ScNiPb (space group P-62m) by r2SCAN meta-GGA => average interband dielectric loss factor ε″ over the 800–2500 nm band 26
LaNpO4(OH)2 (space group P-1) by r2SCAN meta-GGA => effective mass of holes at an angle of 10° to [01−1] 1.6 m_0, effective mass of holes at an angle of 15° to [1−10] 3.2 m_0, effective mass of holes at an angle of 5° to [111] 16 m_0